Within PBEsol on HSE06 geometries, the cobalt interstitial (Co<sub>i</sub>) in 4H-silicon carbide (4H polytype, charge +1, spin 1, about C3v symmetry, nucleus: C with 4 Si at 1.88 to 1.90 Å, 5.01 Å from the atom with the most spin, mean of 6 alike) is found to have a ¹³C Fermi contact term a of 2.11 MHz, a b(¹³C) (where A∥ = a + 2b) of 0.25 MHz and an atomic spin population (Voronoi partitioning) of 0.004 electrons.